Al-site Cl at the [1-10] symmetric tilt Σ3 (111) grain boundary in CsCl-type RuAl (A = 0.62 nm² per solute) was studied in DFT-PBEsol (remark: not checked against measurements), where its energy change on moving the solute from a substitutional site in bulk RuAl to the most stable segregation site equals -0.96 eV.